Simulation summary

Zr5AlSn2 [I4/mcm], (101) surface, ending in Zr over Sn; r²SCAN; outward displacement of the outermost Zr atoms relative to the slab centre -0.31 Å
TiSb2 [I4/mcm], (110) surface, ending in half a plane of Sb over Sb; r²SCAN; outward displacement of the outermost Sb atoms relative to the slab centre -0.04 Å
Sc3Pt2Au [P4/mmm], (1 1 0) face, Sc3Pt2Au-terminated, with Sc3Pt2Au beneath; r²SCAN; outward displacement of the outermost Sc atoms relative to the slab centre 0.03 Å; outward displacement of the outermost Pt atoms relative to the slab centre -0.24 Å; outward displacement of the outermost Au atoms relative to the slab centre -0.15 Å
ScTaRu2 [P4/mmm], (1 0 1) face, terminated by half a plane of Sc, with Ru beneath; r²SCAN; outward displacement of the outermost Sc atoms relative to the slab centre -0.04 Å
Ca3MgIn [Cmcm], (110) surface, ending in Ca over In, Ca and Mg; r²SCAN; outward displacement of the outermost Ca atoms relative to the slab centre 0.07 Å
AgB3O5 [Pna21], (010) surface, ending in BO over O; r²SCAN; outward displacement of the outermost B atoms relative to the slab centre 0.01 Å; outward displacement of the outermost O atoms relative to the slab centre 0.07 Å
Ca2IrO4 [Cmmm], (1 1 0) face, terminated by half a plane of Ca, with O beneath; r²SCAN; outward displacement of the outermost Ca atoms relative to the slab centre -0.33 Å
CeMg2Ni9 [R-3m], (10-11) face, terminated by half a plane of Ce, with Ni beneath; r²SCAN; outward displacement of the outermost Ce atoms relative to the slab centre -0.14 Å
Mo2C [P-31m], (11-21) face, terminated by half a plane of C, with 3 Mo beneath; r²SCAN; outward displacement of the outermost C atoms relative to the slab centre -0.26 Å
MgIr3Ga2 [P4/mmm], (103) surface, ending in MgIr3Ga2 over MgIr3Ga2; r²SCAN; outward displacement of the outermost Ga atoms relative to the slab centre 0.16 Å; outward displacement of the outermost Mg atoms relative to the slab centre 0.17 Å
Sc2Co [I4/mcm], (2 1 1) face, Co-terminated, with Sc beneath; r²SCAN; outward displacement of the outermost Co atoms relative to the slab centre -1.75 Å
LaNi2Sn2 [P4/nmm], (1 0 1) face, La-terminated, with NiSn beneath; r²SCAN; outward displacement of the outermost La atoms relative to the slab centre -0.35 Å